Computed values

crystal & symmetry & case & functional & remark & result \\
\hline
Cd1 Mg1 O3 Zn1 & P$\bar{3}$m1 & - & r²SCAN-L & - & V/N 10.8 Å³/atom \\
O4 Pt1 Sr2 & Cmmm & - & r²SCAN+D3(BJ) & - & highest zone-center phonon frequency of the computed cell 533.8 cm-1 \\
Ge1 Sc1 Te3 & P$\bar{3}$1m & - & SevenNet-0+D3(BJ) (machine-learned potential) & - & V/N 29.0 Å³/atom \\
HgBe3S2Se2 & Pmm2 & - & evGW@r²SCAN & - & calculated E$_{gap}$ 2.97 eV \\
Hf2 Nb5 & R$\bar{3}$m & - & BEEF-vdW & - & V/N 19.3 Å³/atom \\
In8 Mg1 & I4/mmm & - & HSE12s & - & calculated E$_{gap}$ 0.00 eV \\
Ta2Nb2Pt & Cm & - & HSE06 hybrid DFT & - & K$_{0}$ 214 GPa \\
Bi1 Li1 Sr1 & I4$_{1}$md & - & GGA-PBEsol & - & lowest ω$_{opt}$(Γ) (< 0 if imaginary) 47.03 cm-1 \\
Br2 Cl1 Y1 & C2/m & - & rVV10 & - & V/N 33.3 Å³/atom \\
Pb6 S2 Se1 Te3 & C2/m & - & HSE06 hybrid DFT & - & calculated direct gap E$_{g}$,dir 1.061 eV \\
S1 Sc2 & P$\bar{3}$m1 & +1.2% axial strain in the [1$\bar{1}$00] direction & r2SCAN meta-GGA & - & V/N 20.9 Å³/atom \\
Pb2 Se1 Te1 & P$\bar{6}$m2 & - & GGA-PBEsol & without LO-TO splitting & maximum zone-center phonon frequency (no LO-TO splitting) 140 cm-1 \\
TaNb2V2 & Cm & - & BEEF-vdW & - & N(E) within ~0.4 eV of E$_{F}$ 1.539 states/eV per atom; E$_{mix}$ (ref. TaNb$_{4}$ and TaV$_{4}$, both I4/m) 41.17 meV atom⁻¹ \\
Ir2AlSi & Fm-3m & - & SevenNet-l3i5 (machine-learned potential) & - & lowest ω$_{opt}$(Γ) (< 0 if imaginary) 84.26 cm-1 \\
Cs1 F6 I1 & R$\bar{3}$ & -2% (10$\bar{1}$0) biaxial strain & r2SCAN meta-GGA & - & E(ε) − E(0) 1.595 meV atom⁻¹; mean in-plane normal stress in the tension-positive convention -0.709 GPa \\
Au2 Si1 & Cmc2$_{1}$ & - & r2SCAN meta-GGA & - & heat of formation 0.05 eV per atom \\